r²SCAN run on amorphous InGaO_x (In/Ga = 1/5), O atom (of those within 4 Å) whose 1s level changes most at an O vacancy (charge +2) (remark: such values missed their lab check; a learned potential made the glass; some sites aren't minima in HSE06; most sites include a lasting rearrangement of the glass) finished: mean magnitude of the ¹⁷O quadrupolar coupling constant C_Q over the 4 sites coordinated by 2 In and 2 Ga = 3.84 MHz, mean magnitude of the ¹⁷O quadrupolar coupling constant C_Q over the 6 sites coordinated by 1 In and 2 Ga = 5.96 MHz
HSE06 on r2SCAN geometries run on amorphous InZnO_x (In/Zn = 2/1), O atom (of those within 4 Å) whose 1s level changes most at an O vacancy (charge +2) (remark: such values missed their lab check; a learned potential made the glass; some sites aren't minima in HSE06; some sites include a lasting rearrangement of the glass) finished: mean ¹⁷O abs(C_Q), 4 sites bonded to 3 In = 4.46 MHz, mean magnitude of the ¹⁷O quadrupolar coupling constant C_Q over the 9 sites coordinated by 3 In and 1 Zn = 2.50 MHz, mean ¹⁷O abs(C_Q), 12 sites bonded to 4 In = 2.89 MHz